DFT results

| compound | symmetry | case | functional | remark | result |
|---|---|---|---|---|---|
| beta-Ga2O3 | C2/m | As on Ga's site, charge +2, on the Ga site with 4 O at 1.84 to 1.87 Å | r2SCAN meta-GGA | such values missed their lab check, which had only other elements | initial-state Ga 2p binding-energy shift from the perfect crystal (mean over 2 atoms 3.1 Å from the defect's centre) 1.02 eV; initial-state Ga 2p binding-energy shift from the perfect crystal (one atom 3.3 Å from the defect's centre) 0.72 eV; initial-state Ga 2p binding-energy shift from the perfect crystal (mean over 2 atoms 3.4 Å from the defect's centre) 0.85 eV |
| wurtzite gallium nitride | - | B_Ga-Va_Ga associate, in the q = -3 charge state | r2SCAN meta-GGA | such values missed their lab check, which had only other elements | initial-state Ga 2p binding-energy shift from the perfect crystal (mean over 2 atoms 2.6 Å from the defect's centre, the lower in value of 2 sorts there) -1.34 eV; initial-state Ga 2p binding-energy shift from the perfect crystal (mean over 2 atoms 2.6 Å from the defect's centre, the higher in value of 2 sorts there) -1.20 eV; initial-state Ga 2p binding-energy shift from the perfect crystal (mean over 2 atoms 3.5 Å from the defect's centre, the lower in value of 2 sorts there) -1.40 eV; initial-state Ga 2p binding-energy shift from the perfect crystal (one atom 3.5 Å from the defect's centre, the higher in value of 2 sorts there) -0.83 eV; initial-state Ga 2p binding-energy shift from the perfect crystal (mean over 3 atoms 4.1 Å from the defect's centre) -0.75 eV; initial-state Ga 2p binding-energy shift from the perfect crystal (mean over 2 atoms 4.2 Å from the defect's centre) -1.35 eV |
| InGaZnO4 | P2/m | Mg on Zn's site, Ga and Zn ordered in rows, charge 0 | r2SCAN meta-GGA | such values missed their lab check, which had only other elements | initial-state Ga 2p binding-energy shift from the perfect crystal (mean over 2 atoms 3.1 Å from the defect's centre) 0.05 eV; initial-state Zn 2p binding-energy shift from the perfect crystal (one atom 3.2 Å from the defect's centre) 0.05 eV; initial-state Zn 2p binding-energy shift from the perfect crystal (mean over 2 atoms 3.3 Å from the defect's centre) 0.00 eV; initial-state Ga 2p binding-energy shift from the perfect crystal (mean over 4 atoms 3.3 Å from the defect's centre) -0.02 eV; initial-state In 3d binding-energy shift from the perfect crystal (one atom 3.6 Å from the defect's centre) -0.01 eV |